Computed values

When Si-N bond breaking by H2O (H3PO4-assisted, aqueous, Si3N4 cluster model SiF3-NHSi(OH)3) (3 further explicit waters, etchant at 1 mol/L, associative path) is calculated with ωB97M-V/SMD//B3LYP-D4 (remark: this method missed its lab check; in ωB97M-V/SMD it lies below a neighboring minimum, so is no barrier from that side), the free energy of the H-transfer transition state TS4 relative to the isolated reactants at 25 °C is -28.2 kJ mol⁻¹ and the G(TS5) − G(separated reactants) at 25 °C for the step with 2 H transfers is 22.0 kJ mol⁻¹. When the aqueous reaction Si(NH2)3-N(SiH3)2 + HF + H3PO4 (Si–N cleavage, silicon nitride cluster model) (3 further explicit waters, etchant at 1 mol/L, its parts already together, associative path) is calculated with ωB97M-V/C-PCM//B3LYP-D4 (remark: this method missed its lab check), the G(TS4) − G(separated reactants) for Si-F cleavage at 25 °C is -13.8 kJ mol⁻¹, the G(INT4, adduct) − G(separated reactants) at 25 °C is -19.1 kJ mol⁻¹, the ΔG for forming the fifth intermediate, an adduct, from the separate reactants at 25 °C is -43.4 kJ mol⁻¹, the free-energy change for forming the sixth intermediate (adduct) from the separated reactants at 25 °C is -96.7 kJ mol⁻¹, the ΔG of the seventh saddle point relative to separated reactants, breaking of the Si-O bond, 25 °C is -20.4 kJ mol⁻¹ and the ΔG(INT7) vs. separated reactants (adduct, 25 °C) is -44.2 kJ mol⁻¹. When aqueous Si-Ge scission with F⁻ as the etching species (SiF3-Ge(SiH3)3 cluster for SiGe) (3 further explicit waters, etchant at 1 mol/L, associative path) is calculated with PBE0-D3(BJ)/SMD//B3LYP-D4 (remark: this method missed its lab check; in ωB97M-V/SMD it lies below a neighboring minimum, so is no barrier from that side), the free energy of the H-transfer transition state TS4 relative to the isolated reactants at 25 °C is -17.0 kJ mol⁻¹. When the cleavage by OH⁻ of the Si–N bond of Si(SiH3)2(NH2)–NHSiH3, a silicon-rich silicon nitride cluster, in aqueous medium (3 further explicit waters, etchant at 1 mol/L, associative path) is calculated with ωB97M-V/C-PCM//B3LYP-D4 (remark: this method missed its lab check; in ωB97M-V/SMD it lies below a neighboring minimum, so is no barrier from that side), the free energy of the H-transfer transition state TS4 relative to the isolated reactants at 25 °C is 35.7 kJ mol⁻¹. We ran ωB97M-V/SMD//B3LYP-D4 on attack by H2PO4⁻(aq) on the SiON model cluster Si(NH2)3-OSiH3 with rupture of the Si–O bond (3 further explicit waters, etchant at 1 mol/L, associative path) (remark: this method missed its lab check) and found that its Gibbs free energy of TS4 (Si–O bond formation) relative to the separated reactants at 25 °C is 32.1 kJ mol⁻¹, its G(INT4, adduct) − G(separated reactants) at 25 °C is -75.1 kJ mol⁻¹, its TS5 Gibbs free energy w.r.t. reactants at infinite separation (H transfer, 25 °C) is -11.0 kJ mol⁻¹, its ΔG for forming the fifth intermediate, an adduct, from the separate reactants at 25 °C is -32.6 kJ mol⁻¹, its Gibbs energy of the sixth transition state relative to the separated reactants (Si-O breaks and H transfer, 25 °C) is 23.3 kJ/mol and its product-complex free energy at 25 °C, referenced to the free reactants is -38.6 kJ mol⁻¹. We ran ωB97M-V/C-PCM//B3LYP-D4 on the HF2⁻-induced splitting of the Ti–O bond in a water-solvated titanium silicate cluster (Ti(OSiH3)2(OH)-OSiH3) (3 further explicit waters, etchant at 1 mol/L, a path on which the metal first binds the new group) (remark: this method missed its lab check; no saddle was found, so a constrained structure stands in for it; includes the metal's uptake of water; the metal may hold too few waters; forms with a further bridge, which can be much lower, were left out) and found that its G(TS4) − G(separated reactants) for Ti-O cleavage at 25 °C is -4.0 kJ mol⁻¹. When Si-N bond breaking by H2O (NH3-assisted, aqueous, Si3N4 cluster model Si(NHSiH3)2(NH2)-NHSiH3) (3 further explicit waters, etchant at 1 mol/L, associative path) is calculated with ωB97M-V/SMD//B3LYP-D4 (remark: this method missed its lab check; in ωB97M-V/SMD it lies below a neighboring minimum, so is no barrier from that side), the free energy of the H-transfer transition state TS4 relative to the isolated reactants at 25 °C is 57.8 kJ mol⁻¹. When the aqueous cleavage of the Si-N bond of SiF3-NHSiF3 (a cluster model of silicon nitride) by HF2⁻ (3 further explicit waters, etchant at 1 mol/L, associative path) is calculated with r2SCAN-D4/SMD//B3LYP-D4 (remark: this method missed its lab check), the free energy of TS4 (2 hydrogen transfers) relative to the isolated reactants at 25 °C is -27.2 kJ mol⁻¹, the TS5 Gibbs free energy w.r.t. reactants at infinite separation (H transfer, 25 °C) is -52.6 kJ mol⁻¹, the ΔG for forming the fifth intermediate, an adduct, from the separate reactants at 25 °C is -54.8 kJ mol⁻¹, the G(TS6, Si-N breaking) − G(separated reactants) at 25 °C is -49.3 kJ mol⁻¹ and the product-complex free energy at 25 °C, referenced to the free reactants is -96.6 kJ mol⁻¹. When hydrolysis of the Si–N bond in the SiCN cluster model Si(NH2)3-N(CH3)SiH3 by H2O in aqueous solution (3 further explicit waters, in pure water, associative path) is calculated with PBE0-D3(BJ)/SMD//B3LYP-D4 (remark: this method missed its lab check; in ωB97M-V/SMD it lies below a neighboring minimum, so is no barrier from that side), the free energy of the H-transfer transition state TS4 relative to the isolated reactants at 25 °C is 23.3 kJ mol⁻¹. When aqueous-phase HF attack cleaving the B–O linkage of a B(OH)2-OSi(OH)3 cluster representing borosilicate glass (1 further explicit water, etchant at 1 mol/L, associative path) is calculated with DLPNO-CCSD(T)/CBS//B3LYP-D4 plus ωB97M-V/SMD solvation (remark: this method missed its lab check; in ωB97M-V/SMD it lies below a neighboring minimum, so is no barrier from that side), the G(TS4) − G(separated reactants) for B-O cleavage at 25 °C is 43.2 kJ mol⁻¹. We ran DLPNO-CCSD(T)/CBS//B3LYP-D4 plus ωB97M-V/SMD solvation on aqueous Si-N scission with HF as the etching species (SiF3-N(CH3)2 cluster for SiCN) (3 further explicit waters, etchant at 1 mol/L, associative path) (remark: this method missed its lab check; no saddle was found, so a constrained structure stands in for it) and found that its G(TS4) − G(separated reactants) for Si-N cleavage at 25 °C is -17.5 kJ mol⁻¹. When the wet-etch step in which aqueous HF2⁻ breaks the Si-O bond of the SiO2 cluster model SiF3-OSiH3 (2 further explicit waters, etchant at 1 mol/L, associative path) is calculated with r2SCAN-D4/SMD//B3LYP-D4 (remark: this method missed its lab check), the G(TS4) − G(separated reactants) for Si-O cleavage at 25 °C is -25.3 kJ mol⁻¹ and the product-complex free energy at 25 °C, referenced to the free reactants is -46.5 kJ mol⁻¹. We ran DLPNO-CCSD(T)/CBS//B3LYP-D4 plus ωB97M-V/SMD solvation on the wet-etch step in which aqueous OH⁻ breaks the Si-N bond of the SiCN cluster model SiF3-N(CH3)2 (3 further explicit waters, etchant at 1 mol/L, associative path) (remark: this method missed its lab check; no saddle was found, so a constrained structure stands in for it) and found that its G(TS4) − G(separated reactants) for Si-N cleavage at 25 °C is -60.8 kJ mol⁻¹. We ran ωB97M-V/SMD//B3LYP-D4 on H2O2-induced Ti–N bond breaking without O–O dissociation at an oxidized titanium nitride surface in water (cluster model: Ti(OH)3-NHTi(OH)3) (3 further explicit waters, etchant at 1 mol/L, a path on which the metal first binds the new group) (remark: this method missed its lab check; includes the metal's uptake of water; the metal may hold too few waters; forms with a further bridge, which can be much lower, were left out) and found that its free energy of the fourth transition state (Ti–N bond breaking with hydrogen transfer) with respect to the isolated reactants at 25 °C is -33.3 kJ mol⁻¹ and its product-complex free energy at 25 °C, referenced to the free reactants is -118.2 kJ mol⁻¹. We ran PBE0-D3(BJ)/SMD//B3LYP-D4 on Si–O bond cleavage in SiF3-OGa(OH)2(H2O) (gallium silicate cluster model) by HF in aqueous solution (3 further explicit waters, etchant at 1 mol/L, associative path) (remark: this method missed its lab check; in ωB97M-V/SMD it lies below a neighboring minimum, so is no barrier from that side; includes the metal's uptake of water; the metal may hold too few waters; forms with a further bridge, which can be much lower, were left out) and found that its free energy of the H-transfer transition state TS4 relative to the isolated reactants at 25 °C is -21.1 kJ mol⁻¹. We ran PBE0-D3(BJ)/SMD//B3LYP-D4 on aqueous Ti-O scission with H3PO4 as the etching species (Ti(OH)3-OTi(OH)3 cluster for TiO2) (1 further explicit water, etchant at 1 mol/L, a path on which the metal first binds the new group) (remark: this method missed its lab check; in ωB97M-V/SMD it lies below a neighboring minimum, so is no barrier from that side; includes the metal's uptake of water; the metal may hold too few waters; forms with a further bridge, which can be much lower, were left out) and found that its G(TS4) − G(separated reactants) for Ti-O cleavage at 25 °C is 9.1 kJ mol⁻¹. When Si-Si scission by HF2⁻(aq) (Si model cluster: Si(SiH3)F2-SiH3) (4 further explicit waters, etchant at 1 mol/L, associative path) is calculated with ωB97M-V/C-PCM//B3LYP-D4 (remark: this method missed its lab check; in ωB97M-V/SMD it lies below a neighboring minimum, so is no barrier from that side), the free energy of TS4 (2 hydrogen transfers) relative to the isolated reactants at 25 °C is 27.1 kJ mol⁻¹. When Si–O bond hydrolysis of Si(OH)2F-OH in water (3 further explicit waters, in pure water, associative path) is calculated with LC-ωPBE-D3(BJ)/SMD//B3LYP-D4 (remark: this method missed its lab check), the G(TS4) − G(separated reactants) for Si-O cleavage at 25 °C is 38.4 kJ mol⁻¹ and the product-complex free energy at 25 °C, referenced to the free reactants is 6.6 kJ mol⁻¹. When aqueous Si-O scission with HF as the etching species (SiF3-OSi(OH)3 cluster for SiO2) (4 further explicit waters, etchant at 1 mol/L, associative path) is calculated with r2SCAN-D4/SMD//B3LYP-D4 (remark: this method missed its lab check), the G(TS4) − G(separated reactants) for Si-O cleavage at 25 °C is 5.6 kJ mol⁻¹ and the product-complex free energy at 25 °C, referenced to the free reactants is -6.4 kJ mol⁻¹. When aqueous Si-O scission with F⁻ as the etching species (SiF3-OSiH3 cluster for SiO2) (1 further explicit water, etchant at 1 mol/L, associative path) is calculated with r2SCAN-D4/SMD//B3LYP-D4 (remark: this method missed its lab check; with so few waters the separated reactants lie too high, so the etchant seems too reactive), the G(TS4) − G(separated reactants) for Si-O cleavage at 25 °C is -35.9 kJ mol⁻¹ and the product-complex free energy at 25 °C, referenced to the free reactants is -68.7 kJ mol⁻¹. We ran LC-ωPBE-D3(BJ)/SMD//B3LYP-D4 on hydrolytic cleavage of the silicon–nitrogen bond of the SiCN model compound SiF3-NHCH3 facilitated by aqueous H3PO4 (3 further explicit waters, etchant at 1 mol/L, associative path) (remark: this method missed its lab check) and found that its free energy of the fourth transition state (Si–O bond breaking with hydrogen transfer) with respect to the isolated reactants at 25 °C is -16.9 kJ mol⁻¹, its G(INT4, adduct) − G(separated reactants) at 25 °C is -54.9 kJ mol⁻¹, its Gibbs energy at 25 °C of the fifth transition state, in which the silicon–nitrogen bond breaks, measured from the separate reactants is -1.4 kJ mol⁻¹ and its product-complex free energy at 25 °C, referenced to the free reactants is -75.2 kJ mol⁻¹.